Calculated properties

At the r²SCAN level, Li₂PtO₃ (C2/m) (remark: doubtful: two programs disagree under PBEsol) shows a hole conductivity effective mass (directional harmonic mean) of 2.182 m_0. According to r²SCAN, Y₂MoO₆ (I4̄2m) (remark: doubtful) has a hole conductivity effective mass (directional harmonic mean) of 2.295 m_0. According to GGA-PBEsol, AgAsO₃ (C2/m) (remark: doubtful: the gap is so narrow that the bands may be inverted) has a hole conductivity effective mass (directional harmonic mean) of 0.625 m_0. According to r2SCAN-L, BeLiVO₄ (I4̄) (remark: doubtful) has a hole conductivity effective mass (directional harmonic mean) of 5.392 m_0. According to optB88-vdW, RbTaSBr₄ (C2) (remark: doubtful) has a hole conductivity effective mass (directional harmonic mean) of 1.779 m_0. At the LDA level, Ca₂CdTe₃ (P3̄m1) shows a hole conductivity effective mass (directional harmonic mean) of 0.347 m_0, a G_H of 25.92 GPa, a Hill-averaged Young's modulus of 66.35 GPa, a C11 of 84.50 GPa and a C12 of 31.82 GPa. According to optB88-vdW, Sn3Pb2SeTe4 (C2/m) (remark: doubtful: the gap is so narrow that the bands may be inverted) has a hole conductivity effective mass (directional harmonic mean) of 0.068 m_0. According to r²SCAN, ordered Rb₀.₅Cs₀.₅Ag₂P (I4̄m2) has a hole conductivity effective mass (directional harmonic mean) of 0.402 m_0 and a highest Γ-point phonon frequency of the simulation cell of 407.4 1/cm. At the LDA level, ZnB₂O₄ (C2/c) shows a hole conductivity effective mass (directional harmonic mean) of 2.172 m_0. According to GGA-PBEsol, Ga₂BP₃ (I4̄m2) (in the Al₂BP₃ lattice) has a hole conductivity effective mass (directional harmonic mean) of 0.231 m_0. According to r²SCAN, La₂GeTiO₆ (R3̄) (remark: doubtful) has a hole conductivity effective mass (directional harmonic mean) of 0.577 m_0. At the r2SCAN+D4 level, ordered HgBe₂S₁.₅Se₁.₅ (P3m1) shows a hole conductivity effective mass (directional harmonic mean) of 0.695 m_0.